Simulation summary

Crystal; System; Functional; Remark; Reaction enthalpy at 298 K [eV]
the reaction Ni(acac)2(g) + 8 H2O2(g) → Ni(s) + 10 CO2(g) + 15 H2(g); acac: acetylacetonate; ωB97M(2) with measured sublimation enthalpies; the same calculation in ωB97M-V missed its lab check; -21.51
the reaction Mo(C6H6)2(g) + 6 NH3(g) → Mo(s) + 6 HCN(g) + 6 CH4(g); -; ωB97M(2) with measured sublimation enthalpies; the same calculation in ωB97M-V missed its lab check; 3.40
reaction Ir(acac)(CO)2(g) + 1/2 CH3OH(g) → Ir(s) + Hacac(g) + 1/2 HCHO(g) + 2 CO(g); Hacac: acetylacetone (enol), acac: acetylacetonate; ωB97M(2) with measured sublimation enthalpies; the same calculation in ωB97M-V missed its lab check; 1.71
reaction Mo((CH3)3CN)2(N(CH3)2)2(g) + Si2H6(g) → MoSi2(s) + 2 (CH3)3CNH2(g) + 2 CH3NCH2(g) + 2 H2(g); -; ωB97M(2) with measured sublimation enthalpies and rev-vdW-DF2's formation energy of the solid; the same calculation in ωB97M-V missed its lab check; -1.74
reaction 3 WOF4(g) + 3/2 CH3CH(CH3)OH(g) → W(s) + 2 WF6(g) + 9/2 CO(g) + 6 H2(g); -; ωB97M-V with measured sublimation enthalpies; this method missed its lab check; 7.02
reaction Co(CH2CHCH2)(CO)3(g) + 2 SiH2Cl2(g) → CoSi2(s) + 3/2 C2H2(g) + 3 CO(g) + H2(g) + 4 HCl(g); -; ωB97M-V with measured sublimation enthalpies and rev-vdW-DF2's formation energy of the solid; this method missed its lab check; 4.58